DFT results

At the r2SCAN+rVV10 level, a C atom (in a molecule with no bond to the surface; bonded to N and 3 C) of intact adsorbed tBuNH2 on silanol-terminated SiO₂ (α-cristobalite, (101) face) with 4.9 single ≡Si–OH sites per nm² (0.61 nm⁻² coverage) shows a d_C-N of 1.49 angstrom, a minimum bond distance r_min(C–C) of 1.52 angstrom, a longest C–C bond length of 1.53 angstrom and a z coordinate relative to the highest non-hydrogen atom of the slab without adsorbate of 2.3 angstrom.